Crystal & Symmetry & Method & L* & CIELAB a* & CIELAB b* & Colour coordinate C* (CIELAB) \\
\hline
LuPtSn & P-62m, No. 189 & r2SCAN & 76 & 0.00 & 8 & 8 \\
Y$_{2}$NiPt$_{3}$Si$_{4}$ & P-4m2, No. 115 & r2SCAN & 72 & 5 & 4 & 6 \\
Pd$_{5}$Au$_{2}$Zn & I4/mmm, No. 139 & r2SCAN & 82 & 2 & 7 & 7 \\
Y$_{8}$As$_{3}$PSe$_{4}$ & R-3m, No. 166 & r2SCAN & 48 & -10 & -15 & 18 \\